| compound | case | method | remark | C 1s XPS binding energy referred to the vacuum level of the surface before adsorption and calibrated to a single measured peak [eV] |
|---|---|---|---|---|
| amorphous SiO2 surface at a coverage of 4.1 Si-CH3 groups per nm² | C atom (bonded to 3 H and Al; one of 3 alike) of intact adsorbed AlMe3, coverage 0.69 × 10¹⁴ cm⁻² | HSE06 ΔSCF on r2SCAN+rVV10 geometries | its lab check passed, but had no case like this; one small patch, and a learned potential made the glass; at best metastable, as a reacted form is lower | 287.63 |